Calculated properties

| Crystal | Space group | System | Method | Work function Φ [eV] |
|---|---|---|---|---|
| tetragonal Heusler Rh2FeSn | - | (100) face | r²SCAN | 4.46 |
| tetragonal MgPd2Cu | No. 139 | (114) face | r²SCAN | 4.28 |
| hexagonal Hf4SnN3 | No. 194 | (10-10) face | r²SCAN | 3.02 |
| tetragonal Mg7Pt2Au2 | No. 139 | (001) face | r²SCAN | 2.92 |
| cubic La2Ni21B6 | No. 225 | (100) face | r²SCAN | 2.97 |
| orthorhombic Nb3GeN | No. 63 | (130) face | r²SCAN | 3.97 |
| orthorhombic ErNiIr | No. 74 | (001) face, spin-paired calculation | r²SCAN | 3.63 |
| Pd2MnSn | Fm-3m | (211) surface | r²SCAN | 4.38 |
| orthorhombic Hf5Co2Sb2 | No. 63 | (001) face, spin-paired calculation | r²SCAN | 4.52 |
| beta-Ti2Se | - | (100) face | r²SCAN | 3.95 |
| BaCu4S4 | P-3m1 | (01-11) surface | r²SCAN | 3.82 |
| orthorhombic HfGe | No. 62 | (210) face | r²SCAN | 4.17 |
| cubic Hf4N | No. 221 | (111) face | r²SCAN | 4.33 |
| monoclinic ZrNbTe4 | No. 12 | (100) face | r²SCAN | 4.81 |
| orthorhombic Pd4GaSi | No. 26 | (130) face | r²SCAN | 4.79 |
| tetragonal Pt5InSi | No. 123 | (111) face | r²SCAN | 4.94 |
| rhombohedral CeIr3 | No. 166 | (0001) face | r²SCAN | 3.19 |
| TiGe2 | Cmcm | (111) surface | r²SCAN | 4.37 |
| tetragonal Sc2GeS | No. 141 | (001) face | r²SCAN+rVV10 | 4.20 |
| tetragonal RbPt4Ge4 | No. 87 | (310) face | r²SCAN | 3.78 |
| tetragonal Pt2CuIn | No. 123 | (110) face | r²SCAN | 4.39 |
| tetragonal Fe4Pd5 | No. 139 | (301) face | r²SCAN | 4.70 |
| trigonal ScTa4C4 | No. 164 | (10-13) face | r²SCAN | 3.96 |
| hexagonal Hf2GeP | No. 194 | (10-10) face | r²SCAN | 4.25 |
| rhombohedral Y2N | No. 166 | (10-14) face | r²SCAN | 2.75 |
| Fe15GaGe4 | P4/mmm | (111) surface | r²SCAN | 4.20 |
| hexagonal ThNiAl | No. 189 | (10-10) face, spin-paired calculation | r²SCAN | 2.90 |
| orthorhombic DyCoSi2 | No. 63 | (001) face, spin-paired calculation | r²SCAN | 4.15 |
| tetragonal AuZn4 | No. 87 | (301) face | r²SCAN | 4.40 |
| cubic Sc2RuAg | No. 225 | (110) face | r²SCAN+rVV10 | 3.95 |
| YZr4N4 | C2/m | (201) surface | r²SCAN | 2.91 |
| CaNbB4 | P6/mmm | (0001) surface | GGA-PBEsol | 3.09 |